[r²SCAN+rVV10 with HSE06 band edges] Tl (0001)/InSe monolayer contact (remark: this method failed a lab check: a barrier's change between two contacts, against spectra): electron barrier = 0.057 eV, hole barrier = 2.355 eV
[r²SCAN+rVV10] cubic Rh (110) on a cubic CoSb3 (110) substrate (remark: this method failed a lab check: work of separation): work of separation = 3.88 J/m²
[r²SCAN+rVV10] Mg(0001) on N-ended Ta2N(−12−11) (ε-Fe2N structure): work of separation = 2.40 J/m², work of adhesion (at most twice the metal's surface energy) = 1.33 J/m², contact angle = 0 degrees, spacing = 1.22 Å
[r²SCAN+rVV10] tetragonal TaO2 (100) on a cubic Al (111) substrate: work of separation = 1.35 J/m², shortest distance across = 1.80 Å, contact potential = 0.30 eV
[r²SCAN+rVV10] Cr(110) on HfC(001) (rock salt structure): work of separation = 3.07 J/m², work of adhesion (at most twice the metal's surface energy) = 3.07 J/m², contact angle = 91 degrees, spacing = 1.74 Å
[r²SCAN+rVV10 with HSE06 band edges] MoSTe on GaS (remark: this method failed a lab check: barrier for holes): hole barrier from the lower sheet into the upper = -2.069 eV
[r²SCAN+rVV10] rhombohedral Ga2O3 (0001) on a hexagonal CdS (0001)A substrate: work of separation = 1.33 J/m², shortest distance across = 2.31 Å, interface dipole = 0.26 eV
[r²SCAN+rVV10 with HSE06 band edges] Pm-3m HoHg(110) on Fd-3m La2Zr2O7(110) (remark: this method failed a lab check: a barrier's change between two metals on one substrate; 4f levels left out): electron barrier = 1.05 eV, hole barrier = 4.50 eV
[r²SCAN+rVV10] Bi(0001) on NaCl(110) (rock salt structure) (remark: this method failed a lab check: a work of adhesion's change between two substrates): work of separation = 0.26 J/m², work of adhesion (at most twice the metal's surface energy) = 0.26 J/m², contact angle = 99 degrees
[HSE] TiSi(010)/Si(110) contact with B dopant atoms on interfacial Si sites, 1.59×10¹⁴ atoms/cm² (remark: an idealized interface; the same calculation in r2SCAN failed its lab check): shift of the electron barrier (doped less clean) = 0.03 eV
[r²SCAN+rVV10] P4/nmm NdSF(001) on Pbam PbZrO3(100): work of separation = 0.97 J/m², shortest distance across = 2.31 Å, interface dipole = 0.88 eV
[r²SCAN+rVV10] monoclinic Pt5Se4 (001) on a trigonal PtSe2 (0001) substrate: work of separation = 0.63 J/m², shortest distance across = 2.51 Å, contact potential = 0.37 eV